compound & system & functional & remark & result \\
\hline
amorphous Si3N4 with 4.3 NH2 and 4.3 NH per nm² & reaction N-H* + Hf(NEtMe)4 → N-Hf(NEtMe)3* + HNEtMe (Hf(NEtMe)4 = tetrakis(ethylmethylamido)hafnium) at a full inhibitor layer of butanal (bound by butanal → C4H8O*; 0.9 per nm²), 1.16 nm² cell, gas at 10 Pa & transition-state theory on r2SCAN+rVV10 & not checked against measurements; crowded by its periodic images; its edge-sharing tetrahedra may be unusually reactive; one patch of a glass that a learned potential made; the slab has a lower form; with estimated vibrations & log10 of the site-normalized net reaction rate in s⁻¹ at 150 °C, with competing channels neglected 2.6; log10 of the site-normalized net reaction rate in s⁻¹ at 250 °C, with competing channels neglected 1.0; log10 of the site-normalized net reaction rate in s⁻¹ at 350 °C, with competing channels neglected 0.0 \\
amorphous SiO₂ with 4.1 OH/nm² & reaction O-[C4H12NSi]* + HfCp2Me2 → O-Hf(C5H5)2Me* + [C4H12NSi]Me (HfCp2Me2 = bis(cyclopentadienyl)dimethylhafnium) at a full inhibitor layer of bis(dimethylamino)dimethylsilane (bound by SiMe2(NMe2)2 + H* → SiC4H12N* + C2H7N; 2.1 per nm²), less one molecule per cell,, 1.45 nm² surface unit cell, gas-phase pressure of 10 Pa & transition-state theory on rev-vdW-DF2//r2SCAN+rVV10 & not checked against measurements; a higher saddle may lie on the way; from a constrained structure, not a true saddle; one patch of a glass that a learned potential made; the reference layer relaxed to a lower form; the slab has a lower form; with estimated vibrations & log10 of the site-normalized net reaction rate in s⁻¹ at 150 °C, with competing channels neglected -29.1; log10 of the site-normalized net reaction rate in s⁻¹ at 250 °C, with competing channels neglected -23.8; log10 of the site-normalized net reaction rate in s⁻¹ at 350 °C, with competing channels neglected -20.2 \\
bare Ru(0001) & reaction HfCl4 → HfCl3* + Cl* at a full inhibitor layer of bis(dimethylamino)dimethylsilane (bound by SiMe2(NMe2)2 → SiC6H17N2* + ½ H2; 1.9 per nm²), less one molecule per cell,, 1.57 nm² cell, gas at 10 Pa & transition-state theory on optB88-vdW//r2SCAN+rVV10 & not checked against measurements; the product can fall back, so it assumes a further step that takes 1 s; with estimated vibrations & log10 of the site-normalized net reaction rate in s⁻¹ at 150 °C, with competing channels neglected -2.0; log10 of the site-normalized net reaction rate in s⁻¹ at 250 °C, with competing channels neglected -1.5; log10 of the site-normalized net reaction rate in s⁻¹ at 350 °C, with competing channels neglected -1.2 \\
clean Mo(110) surface & reaction CH3S* → CH3* + S* at a full inhibitor layer of methanethiol (bound by MeSH → CH3S* + ½ H2; 7.8 per nm²), 1.54 nm² supercell & transition-state theory on rev-vdW-DF2//r2SCAN+rVV10 & r2SCAN+rVV10 missed its lab check on layers' densities and losses; the product can fall back, so it assumes a further step that takes 1 s; the products may lie far above their lowest places & log10 of the site-normalized net reaction rate in s⁻¹ at 150 °C, with competing channels neglected 2.4; log10 of the site-normalized net reaction rate in s⁻¹ at 250 °C, with competing channels neglected 1.9; log10 of the site-normalized net reaction rate in s⁻¹ at 350 °C, with competing channels neglected 1.6; log10 of the site-normalized net reaction rate in s⁻¹ at 450 °C, with competing channels neglected 1.4 \\
amorphous Al₂O₃ with 7.2 OH/nm² & reaction O-[C4H12NSi]* + AlMe2(OiPr) → O-AlMe(OiPr)* + [C4H12NSi]Me (AlMe2(OiPr) = isopropoxodimethylaluminium) at a full inhibitor layer of bis(dimethylamino)dimethylsilane (bound by SiMe2(NMe2)2 + H* → SiC4H12N* + C2H7N; 1.8 per nm²), less one molecule per cell,, 1.11 nm² surface unit cell, gas-phase pressure of 10 Pa & transition-state theory on optB88-vdW//r2SCAN+rVV10 & not checked against measurements; from a constrained structure, not a true saddle; one patch of a glass that a learned potential made; other bonds change too; the slab has a lower form; with estimated vibrations & log10 of the site-normalized net reaction rate in s⁻¹ at 150 °C, with competing channels neglected -8.2; log10 of the site-normalized net reaction rate in s⁻¹ at 250 °C, with competing channels neglected -4.1; log10 of the site-normalized net reaction rate in s⁻¹ at 350 °C, with competing channels neglected -1.4 \\
amorphous HfO₂ with 6.7 OH/nm² & reaction O-H* + HfCl4 → O-HfCl3* + HCl at a full inhibitor layer of pyrrole (bound by pyrrole + OH* → C4H4N* + H2O; 3.3 per nm²), less one molecule per cell,, 1.19 nm² surface unit cell, gas-phase pressure of 10 Pa & transition-state theory on rev-vdW-DF2//r2SCAN+rVV10 & not checked against measurements; one patch of a glass that a learned potential made; with estimated vibrations & log10 of the site-normalized net reaction rate in s⁻¹ at 150 °C, with competing channels neglected -2.4; log10 of the site-normalized net reaction rate in s⁻¹ at 250 °C, with competing channels neglected 0.5; log10 of the site-normalized net reaction rate in s⁻¹ at 350 °C, with competing channels neglected 2.5 \\
clean W(110) surface & reaction Mo(PhEt)2 → C16H19Mo* + H* (by C-H scission; Mo(PhEt)2 = bis(ethylbenzene)molybdenum) at a full inhibitor layer of pyridine (bound by pyridine → C5H4N* + ½ H2; 4.7 per nm²), 1.48 nm² surface unit cell, gas-phase pressure of 10 Pa & transition-state theory on r2SCAN+rVV10 & not checked against measurements; a structure isn't fully relaxed; assumes that the H is carried off; the inhibitors move aside, over an unknown barrier; with estimated vibrations & log10 of the site-normalized net reaction rate in s⁻¹ at 150 °C, with competing channels neglected -14.8; log10 of the site-normalized net reaction rate in s⁻¹ at 250 °C, with competing channels neglected -12.5; log10 of the site-normalized net reaction rate in s⁻¹ at 350 °C, with competing channels neglected -11.0 \\
bare TiN(100) slab & reaction Mo(cht)(CO)3 → Mo(cht)(CO)2* + CO* (Mo(cht)(CO)3 = tricarbonyl(cycloheptatriene)molybdenum) at a full inhibitor layer of butanethiol (bound by BuSH → C4H9S* + ½ H2; 5.6 per nm²), less one molecule per cell,, 1.78 nm² surface unit cell, gas-phase pressure of 10 Pa & transition-state theory on r2SCAN+rVV10 & not checked against measurements; from a constrained structure, not a true saddle; the final products' energy is unknown; the reference layer relaxed to a lower form; with estimated vibrations & log10 of the site-normalized net reaction rate in s⁻¹ at 150 °C, with competing channels neglected -45.9; log10 of the site-normalized net reaction rate in s⁻¹ at 250 °C, with competing channels neglected -37.7; log10 of the site-normalized net reaction rate in s⁻¹ at 350 °C, with competing channels neglected -32.2 \\